[HSE06 hybrid DFT] ordered Mg0.25Zn0.75Se (space group P-43m, No. 215), iron interstitial (Fe(i)), an ordered alloy: Fe–Se nearest-neighbour bond length for charge +2 = 2.49 angstrom, Fe–Se nearest-neighbour bond length for charge +1 = 2.35 angstrom